{"compound": "monoclinic NiCoMnS₃", "space_group": "P2₁/m", "method": "r2SCAN+rVV10", "G-modulus [GPa]": 22.5, "modulus of elasticity in tension [GPa]": 55.3, "ν": 0.23, "ρ [g cm⁻³]": 4.43, "bulk modulus (K) [GPa]": 28.5, "elastic anisotropy index Aᵁ": 3.9}
{"compound": "LiRhO2", "space_group": "Fd-3m", "method": "r2SCAN", "G-modulus [GPa]": 51.2, "modulus of elasticity in tension [GPa]": 136, "ν": 0.33, "ρ [g cm⁻³]": 6.18, "bulk modulus (K) [GPa]": 133, "elastic anisotropy index Aᵁ": 0.80}